An O atom (bonded to C and Si; one of 2 alike) of intact adsorbed SiPh(OMe)3 on uncovered (111) face of copper (surface coverage 0.67 nm⁻²) was studied in r2SCAN+rVV10, where its O–C bond length equals 1.42 Å, its O–Si bond length equals 1.63 Å and its height relative to the topmost heavy atom of the surface before adsorption equals 4.6 Å.